Computed values

compound & symmetry & case & functional & remark & result \\
\hline
(NH2 + H)/AlN(10-10) at a coverage of one NH2 on each surface Al and one H on each surface N & - & reaction N-H* + GaMe3 → N-GaMe2* + CH4 (first ligand exchange), 0.93 nm² surface cell & RPBE//r2SCAN+rVV10 & r2SCAN+rVV10 missed its lab check on barriers; includes a rearrangement after desorption & effective activation barrier E_eff (maximum height of any state above any preceding state, desorption included) 1.47 eV \\
MoSi2 & I4/mmm & Au migration by the vacancy mechanism, on Mo's site, paired with a vacancy of Mo, rich limits set by the pure elements or spontaneous vacancies, ignoring other compounds & PBEsol on r2SCAN geometries & the same calculation in r2SCAN missed its lab check; may not be converged with the cell's size; an upper bound; diffusion in real samples may be far faster & activation energy of diffusion with equilibrium vacancies, Mo-rich 9.67 eV; activation energy of diffusion with equilibrium vacancies, Si-rich 7.87 eV \\
a-In2O3 & - & O atom (bonded to 4 In; 3.09 Å from the defect) at interstitial H (charge -1; as H on metal; nearest metals In at 1.9 Å, In at 2.0 Å, In at 2.8 Å, In at 2.8 Å and In at 3.3 Å) & HSE06 on r2SCAN geometries & such values missed their lab check; a learned potential made the glass; usually not the lowest form at this charge & ¹⁷O quadrupolar coupling constant C_Q 1.25 MHz \\
monoclinic HfO2 & P21/c & interstitial Hf, net spin 0 μB at charge +2 and 1 μB at charge +1 & HISS & a lower electronic state was found; such values missed their lab check & emission bandwidth at 0 K for electron capture by a center of charge +2 0.46 eV \\
*SiCl3 → *SiCl2 + *Cl on CoSi2(111) (Si-terminated) & - & - & harmonic transition-state theory on RPBE//rev-vdW-DF2 & - & log10 of the rate constant of the forward reaction in s⁻¹ at 200 °C 8.8; log10 of the rate constant of the forward reaction in s⁻¹ at 300 °C 9.5; log10 of the rate constant of the forward reaction in s⁻¹ at 400 °C 10.0; base-10 logarithm of the per-site reverse rate constant in s⁻¹ at 300 °C and unit coverages 10.0 \\
one nickel atom incorporated in gamma-phase TiAl at the aluminum lattice site 5.5 Å below the (110) surface terminated by aluminum & - & Miller indices in the 4-atom cell setting & RPBE on rescaled rev-vdW-DF2 geometries & the same calculation in rev-vdW-DF2 missed its lab check on pure metals & formation energy of substitutional Ni with respect to elemental solid Al and ferromagnetic bulk Ni 0.33 eV \\
the gas-phase reaction SnMe3(OtBu) → SnMe3(OH) + Me2C=CH2 & - & - & ωB97M-V//PBE0-D3(BJ) & not checked against measurements & ΔH_298K for the reaction 61.5 kJ/mol; Gibbs free energy change of the reaction at 298 K and 1 bar 4 kJ/mol; Gibbs free energy change of the reaction at 500 K and 1 bar -36 kJ/mol; Gibbs free energy change of the reaction at 700 K and 1 bar -75 kJ/mol \\
gas-phase ligand-exchange reaction NbBr5 + Al(C2H5)3 → Nb(C2H5)Br4 + Al(C2H5)2Br & - & - & ωB97M-V//ωB97X-D3(BJ) & not checked against measurements & 298 K reaction enthalpy -75.9 kJ/mol; Gibbs free energy of reaction at 100 °C and 1 bar -79.2 kJ/mol; Gibbs free energy of reaction at 200 °C and 1 bar -80.5 kJ/mol; Gibbs free energy of reaction at 300 °C and 1 bar -81.8 kJ/mol; Gibbs free energy of reaction at 400 °C and 1 bar -83.1 kJ/mol \\
*HCHO → *CH2 + *O on RuAl(100) (Al-terminated) & - & - & harmonic transition-state theory on r2SCAN+rVV10//rev-vdW-DF2 & the same calculation in rev-vdW-DF2 missed its lab check on barriers & log10 of the rate constant of the forward reaction in s⁻¹ at 200 °C 3.8; log10 of the rate constant of the forward reaction in s⁻¹ at 300 °C 5.5; log10 of the rate constant of the forward reaction in s⁻¹ at 400 °C 6.6; base-10 logarithm of the per-site reverse rate constant in s⁻¹ at 300 °C and unit coverages 1.6; base-10 logarithm of the reactive sticking coefficient at 300 °C 0.0 \\
gas-phase reaction ZrMe → Zr + Me & - & - & a collision-limit estimate on CCSD(T)//PBE0-D3(BJ) & not checked against measurements; a ground state's spin is unsure; spin-orbit coupling is treated only roughly & log10 of an upper bound on the high-pressure rate constant in s⁻¹ at 200 °C -11.7; log10 of an upper bound on the high-pressure rate constant in s⁻¹ at 300 °C -7.0; log10 of an upper bound on the high-pressure rate constant in s⁻¹ at 400 °C -3.6 \\
gas-phase electron-impact dissociative ionization CH2ClBr + e⁻ → Cl⁺ + CH2Br + 2e⁻ & - & - & PBE0-D3(BJ)//ωB97X-D3(BJ) & - & reaction threshold energy from thermochemistry at 0 K 16.31 eV \\
cubic BN & F-43m & titanium substituting for boron, net charge +1 e & HSE06 (partly with r2SCAN force constants) + T-matrix & not checked against measurements; the defect's scattering is probably a little low; a weak resonance can come from the cell's size; from a small supercell, whose images affect the defect strongly & resonance frequency for phonon scattering 6.6 THz \\
orthorhombic TiSi2 & Fddd & anti-site disordering, degree of long-range order η = 0.51, 1 for perfect order, 0 for a random alloy & PBEsol & the lattice partly rebuilt itself on relaxing; a cell changed shape, which a film might not allow; not fully relaxed & density ρ 3.95 g cm⁻³; volume change relative to the perfect crystal with the same number of lattice sites (uncertainty at least 0.5 percentage points) 5.8 % \\
Li atom inserted into amorphous Zr2Al2O7 & - & charge state q = +1, arithmetic mean over cells & HSE06 on r2SCAN geometries & not checked against measurements; a learned potential made the glass & overall barrier to travel 10 Å from the most stable position 2.06 eV \\
aqueous one-electron redox couple [VO(OH)(H2O)4]⁺, H⁺/[V(OH)2(H2O)4]⁺ & - & - & ωB97M-V/SMD//B3LYP-D4 with 12 explicit outer waters & the method's mean absolute error on like measurements is 0.19 V & standard reduction potential E° versus the standard hydrogen electrode 0.64 V \\
gas-phase dissociative electron attachment e⁻ + Ru(EtCp)Me(CO)2 → Ru(EtCp)(CO)2⁻ + CH3 & - & - & r2SCAN-D4//ωB97X-D3(BJ) & not checked against measurements & reaction threshold energy from thermochemistry at 0 K 0.34 eV \\
non-crystalline Al2O3 with 7.2 surface OH groups per square nanometer & - & reaction [C4H9O3P]H* + MoCl5 → [C4H9O3P]MoCl4* + HCl at a full inhibitor layer of butylphosphonic acid (bound by BuPO3H2 + OH* → PC4H10O3* + H2O; 5.4 per nm²), 1.11 nm² surface unit cell & optB88-vdW//r2SCAN+rVV10 & not checked against measurements; a chelated product may be lower; one patch of a glass that a learned potential made; the reference layer relaxed to a lower form; the slab has a lower form & ΔEr for non-interacting reactants going to non-interacting products 0.26 eV \\
neutral loss of H2O on electron ionization of gaseous LaCl3(OH2) (products: LaCl3⁺ + H2O + 2 e⁻) & - & - & r2SCAN-D4//ωB97X-D3(BJ) & not checked against measurements & reaction threshold energy from thermochemistry at 0 K 10.84 eV \\
*OSiO → *SiO + *O on Al3Ti(110) (Al-terminated) & - & - & harmonic transition-state theory on optB88-vdW//rev-vdW-DF2 & the same calculation in rev-vdW-DF2 missed its lab check on barriers & base-10 logarithm of the per-site reverse rate constant in s⁻¹ at 300 °C and unit coverages 8.6 \\
solid Ga(iPr-guan)(NMe2)2 & - & molecular crystal, space group P21/c, Z = 4 in the primitive cell & PBE0-D4//rev-vdW-DF2 & the same calculation in rev-vdW-DF2 missed its lab check on differences between like compounds & static-lattice sublimation energy 99.4 kJ/mol; heat of sublimation at 298 K (approximated as static energy − 2RT) 94.5 kJ/mol; change in D4 dispersion energy on sublimation (static, gas minus crystal) 107.2 kJ/mol \\
amorphous InGaO_x (In/Ga = 1/5) & - & Ga atom (bonded to 5 O; 3.69 Å from the defect) at an O vacancy holding one H (charge +1; as H on metal; the missing O was bonded to 3 Ga; nearest metals Ga at 2.0 Å, Ga at 2.2 Å, Ga at 2.7 Å, Ga at 3.0 Å and Ga at 3.3 Å) & LAK on r2SCAN geometries & such values missed their lab check; a learned potential made the glass; includes a lasting rearrangement of the glass & ⁷¹Ga quadrupolar coupling constant C_Q -9.2 MHz \\
GaN (wurtzite), Ca content 4.17% and Ti content 4.17% of cation sites & - & zero pressure, single Ga44Ca2Ti2N48 SQS realization, uniform (no nucleation or domain walls) switching through the layered hexagonal structure & PBEsol & the same calculation in r2SCAN+rVV10 missed its lab check; real films switch at far lower fields & intrinsic coercive field for forward switching, from the steepest slope of the energy path 35.7 MV/cm; Ec,int from the path's maximum slope, backward direction 35.3 MV/cm \\
the gas-phase reaction Mo(tBu)F5 → MoF5 + tBu & - & - & a collision-limit estimate on CCSD(T)//PBE0-D3(BJ) & not checked against measurements & log10 of an upper bound on the high-pressure rate constant in s⁻¹ at 200 °C 7.9; log10 of an upper bound on the high-pressure rate constant in s⁻¹ at 300 °C 10.1; log10 of an upper bound on the high-pressure rate constant in s⁻¹ at 400 °C 11.6 \\
the reaction Ru(C6H6)* + O* → Ru* + cyclo[CH(O)CHCHCHCHCH]* on Ru(0001) & - & - & RPBE//rev-vdW-DF2 & this method puts whole depositions too far uphill & reaction energy for separately adsorbed reactants and products 1.57 eV \\
Si2H6* dissociation to SiH3SiH2* + H* on O/Mo(110) with 10.7 O atoms/nm² & - & 1.12 nm² surface supercell & rev-vdW-DF2 & this method missed its lab check on clean surfaces' barriers; the layer rearranges into a lower form than its reference; the layer rearranges into a higher form than its reference, and a lower one may exist; an adsorbed state may be short-lived; the layer has a lower arrangement that the search missed; the barrier may be too low, as DFT didn't follow the whole path & Ea,rev (from separately adsorbed products) 1.54 eV \\
the gas-phase dissociation ScH → Sc + H & - & - & ωB97M-V//ωB97X-D3(BJ) & not checked against measurements; a ground state's spin is unsure; spin-contaminated & energy required to break the bond at T = 0 K 2.28 eV \\
O-site N dopant in low-density a-InGaZnO4 (5.53 g/cc) & - & O site, originally CN = 3 with r(O–Zn) = 1.84, 1.87 Å and r(O–In) = 2.11 Å & DD-PBE0 & a learned potential made the glass; not checked against measurements, and a related check on crystals missed; a single hole may be bound too weakly; one site in one model; may include the glass's own relaxation & donor level (1+/0) below Ec 1.16 eV; acceptor level (0/1-) below Ec 1.14 eV; donor level (1+/0) above Ev 2.56 eV; acceptor level (0/1-) above Ev 2.58 eV \\
cyclo[CH(O)CHCH2CH2CHCH]* → chd* + O* on Ir(211) & - & chd: 1,3-cyclohexadiene & RPBE//rev-vdW-DF2 & - & forward activation barrier from the adsorbed reactant 1.18 eV \\
extra H atom at an interstitial site near the amorphous Al2O3/amorphous InGa3Zn2O8 interface & - & distance to interface 2 = 1.4 Å, in a-InGa3Zn2O8, CN(O) = 1 at q = +1, CN(Ga) = 2 at q = -1 & TASK & one site in one model; shallow levels aren't counted & thermodynamically stable charge state for all Fermi levels in the gap of amorphous InGa3Zn2O8 1 e \\
C adatom on Rh(211) already carrying 7.5 O atoms/nm² & - & 1.07 nm² surface supercell & rev-vdW-DF2 & the layer rearranges into a higher form than its reference, and a lower one may exist & Bader charge on the adsorbate (net) -0.55 e; change in surface work function after adsorption 0.29 eV; upper end of the adsorbate's harmonic vibrational spectrum 648 1/cm \\
compacted SiO2 glass & - & one N2 molecule, TS geometry at one supercell's bottleneck, ringed by 8 Si and 8 O atoms and centred 1.66 Å from the nearest atom of the empty host, with a closest N–O contact of 2.49 Å & r2SCAN+rVV10 & the glass is a bond-switching model & net charge of the molecule from Bader analysis -0.04 e; bond distance within the molecule 1.113 Å; largest single-atom displacement of the glass network 1.02 Å; strain energy stored in the glass 0.82 eV; residual strain energy after gas removal 0.08 eV \\
4H-SiC & P63mc & Ca on Si's site, on the quasi-cubic site of Si, net spin 1 μB at charge +1 and 2 μB at charge 0 & HISS & the spin is unsure; may be a broken-symmetry spin state; from an extrapolated curve; such barriers missed their lab check, and real ones can be far lower & classical h⁺ capture barrier (CCD curve crossing, q_initial = 0) 0.08 eV \\